Calculated properties

crystal; system; method; remark; result
cleavage of adsorbed CH3NC(CH3)(O)NCH3 into a surface-bound N,N'-dimethylacetamidinate ligand and one oxygen adatom on Rh(111); Me-amd: N,N'-dimethylacetamidinate; RPBE//rev-vdW-DF2; -; intrinsic activation energy of the surface step, from the adsorbed reactant 0.50 eV
fragmentation of adsorbed Al(CH3)Cl into AlCl and CH3 adspecies on Al-terminated Al3Ta(110); -; RPBE//rev-vdW-DF2; the saddle has no imaginary mode on a rigid slab; intrinsic activation energy of the surface step, from the adsorbed reactant 0.64 eV
reaction Al(CH3CH(CH2)CH3)2(Me-amd)* → Al(CH3CH(CH2)CH3)(Me-amd)* + CH3CH(CH2)CH3* on Al-terminated RuAl(100); Me-amd: N,N'-dimethylacetamidinate; optB88-vdW//rev-vdW-DF2; the same calculation in rev-vdW-DF2 missed its lab check; "intrinsic activation energy of the surface step, from the adsorbed reactant 0.61 eV; apparent activation barrier, referenced to the gas-phase reactant -1.37 eV"
reaction Ta((CH3)3CNH)(NH2)* → Ta((CH3)3CNH2)(NH)* on N-terminated ε-TaN(10-11); -; r2SCAN+rVV10//rev-vdW-DF2; the same calculation in rev-vdW-DF2 missed its lab check; intrinsic activation energy of the surface step, from the adsorbed reactant 1.71 eV
reaction SiHN(CH3)2* → N(CH3)2* + SiH* on Si/Ti-terminated C54-TiSi2(131) (axes a < b < c); -; r2SCAN+rVV10//rev-vdW-DF2; the same calculation in rev-vdW-DF2 missed its lab check; intrinsic activation energy of the surface step, from the adsorbed reactant 0.31 eV
dissociation of adsorbed CHCCHCHCCH into adsorbed CHCCHCHCC and H on Mo(111); -; optB88-vdW//rev-vdW-DF2; the same calculation in rev-vdW-DF2 missed its lab check; "intrinsic activation energy of the surface step, from the adsorbed reactant 0.59 eV; apparent activation barrier, referenced to the gas-phase reactant -6.22 eV"
the reaction CH3NH* → CH2NH* + H* on Si/Ti-terminated Ti5Si3(0001); -; optB88-vdW//rev-vdW-DF2; "the same calculation in rev-vdW-DF2 missed its lab check; the program warned about an electronic state"; intrinsic activation energy of the surface step, from the adsorbed reactant 0.86 eV
cyclo[CH(SiCl)CHCHCHCH](ads) → C5H5(ads) + SiCl(ads) over Ni/Si-terminated NiSi (111); -; rev-vdW-DF2; "this method missed its lab check; the saddle has no imaginary mode on a rigid slab"; intrinsic activation energy of the surface step, from the adsorbed reactant 0.61 eV